Calculated properties

PET-OMAD-S (machine-learned potential) predicts that orthorhombic ScVB₂ (space group Pmn2₁) has a polycrystalline shear modulus in the Voigt-Reuss-Hill approximation of 148.9 GPa and a VRH Young's modulus of 348.4 GPa. GGA-PBE gives hexagonal TaNb₅N₆ (space group P-6) (remark: doubtful: it includes the strain energy of another functional's geometry) an excess enthalpy over a mechanical mixture of P-62m TaN and P-62m NbN of -6.335 meV atom⁻¹. r²SCAN gives the tetragonal ThSbTe (100) surface (space group P4/nmm) (10.9 Å thick layer) an E_surf of 0.79 J/m2. HSE06@PBE gives the monoclinic ordered In₀.₅Ga₀.₅P₀.₅As₀.₅ (010) surface (space group Cm) (10.3 Å thick layer) a valence band maximum below the vacuum level of 5.41 eV.